Computed values

Calculations on the N2⁺ + Fe(CO)4 + 2e⁻ fragmentation channel of gas-phase Fe(CO)4(N2) under electron impact with B2GP-PLYP-D3(BJ)//ωB97X-D3(BJ) (remark: this method's mean absolute error is over its lab check's limit; the double hybrid and the other functionals disagree; a ground state's spin is unsure; spin-contaminated) yield a thermochemical threshold energy at 0 K of 17.51 eV.

Calculations on the electron-impact fragmentation of TaCl5(AsH3) gas into the cation TaCl4(AsH3)⁺ and the atomic anion Cl⁻ with CCSD(T)//ωB97X-D3(BJ) (remark: not checked against measurements) yield a thermochemical threshold energy at 0 K of 6.95 eV.

With B2GP-PLYP-D3(BJ)//ωB97X-D3(BJ), we obtain for the gas-phase dissociative ionization e⁻ + SeMe(OSiMe3) → SeMe⁺ + OSiMe3 + 2 e⁻ (remark: not checked against measurements) a thermochemical threshold energy at 0 K of 11.65 eV.

Calculations on the gas-phase dissociative ionization e⁻ + SnMe3(NiPr2) → SnMe3⁺ + NiPr2 + 2 e⁻ with B2GP-PLYP-D3(BJ)//ωB97X-D3(BJ) (remark: not checked against measurements) yield a thermochemical threshold energy at 0 K of 9.01 eV.

With PBE0-D3(BJ)//ωB97X-D3(BJ), we obtain for the reaction Cr(CO)5(PF3)(g) + e⁻ → Cr(CO)5⁻(g) + PF3(g) (remark: not checked against measurements) a thermochemical threshold energy at 0 K of -0.42 eV.

With r2SCAN-D4//ωB97X-D3(BJ), we obtain for the gas-phase dissociative electron attachment e⁻ + Hf(OMe)4(NCMe) → Hf(OMe)3(NCMe)⁻ + OCH3 (NCMe: acetonitrile) (remark: not checked against measurements) a thermochemical threshold energy at 0 K of 2.53 eV.

With ωB97M-V//ωB97X-D3(BJ), we obtain for the gas-phase dissociative ionization e⁻ + LaCl3(py) → LaCl2(py)⁺ (rearranged) + Cl + 2 e⁻ (py: pyridine) (remark: not checked against measurements) a thermochemical threshold energy at 0 K of 10.44 eV.

With ωB97M-V//ωB97X-D3(BJ), we obtain for the gas-phase dissociative ionization e⁻ + Mn(EtCp)(OH) → Mn(OH) + EtCp⁺ + 2 e⁻ (remark: not checked against measurements; a ground state's spin is unsure) a thermochemical threshold energy at 0 K of 11.20 eV.

Calculations on the gas-phase dissociative ionization e⁻ + Hf(vinyl)(NMe2)3 → Hf(NMe2)3⁺ + C2H3 + 2 e⁻ with r2SCAN-D4//ωB97X-D3(BJ) (remark: not checked against measurements) yield a thermochemical threshold energy at 0 K of 8.88 eV.

Calculations on the gas-phase dissociative electron attachment e⁻ + Cr(CO)4(NCMe) → Cr(CO)4⁻ + MeCN (NCMe: acetonitrile) with PBE0-D3(BJ)//ωB97X-D3(BJ) (remark: not checked against measurements) yield a thermochemical threshold energy at 0 K of -0.37 eV.

Calculations on the gas-phase dissociative ionization e⁻ + TiCl3(hmds) → TiCl3⁺ + hmds + 2 e⁻ (hmds: bis(trimethylsilyl)amido) with B2GP-PLYP-D3(BJ)//ωB97X-D3(BJ) (remark: not checked against measurements) yield a thermochemical threshold energy at 0 K of 12.93 eV.

Calculations on the gas-phase dissociative electron attachment e⁻ + CrCp(CO)(NO) → Cr(CO)(NO) + Cp⁻ with ωB97M-V//ωB97X-D3(BJ) (remark: not checked against measurements; spin-contaminated) yield a thermochemical threshold energy at 0 K of 1.84 eV.

With CCSD(T)//ωB97X-D3(BJ), we obtain for the gas-phase ion-pair formation e⁻ + Hf(NMe2)(OEt) → Hf(NMe2)⁺ + OEt⁻ + e⁻ (remark: not checked against measurements; spin-contaminated) a thermochemical threshold energy at 0 K of 9.56 eV.

Calculations on the gas-phase dissociative electron attachment e⁻ + LaCp2H → LaCp2 + H⁻ with r2SCAN-D4//ωB97X-D3(BJ) (remark: not checked against measurements) yield a thermochemical threshold energy at 0 K of 2.08 eV.

With CCSD(T)//ωB97X-D3(BJ), we obtain for the gas-phase dissociative ionization e⁻ + Si(tBu)Cl3 → Si(tBu)Cl2⁺ + Cl + 2 e⁻ (remark: not checked against measurements) a thermochemical threshold energy at 0 K of 11.83 eV.

Calculations on the isolated-molecule reaction MoO2Cl2(thf) + e⁻ → [MoOCl2(thf)]⁺ + O + 2 e⁻ (thf: tetrahydrofuran) with B2GP-PLYP-D3(BJ)//ωB97X-D3(BJ) (remark: not checked against measurements) yield a thermochemical threshold energy at 0 K of 12.95 eV.